Simulation summary

Q: What does PBEsol give for B2NTi4 (space group C2/m)?
A: The atomic volume is 11 Å3/atom.

Task: estimate the r2SCAN result for Ni4Pd11ZnSe2 (space group P4/mmm).
Answer: shear elastic modulus 47 GPa and Young's modulus E 128 GPa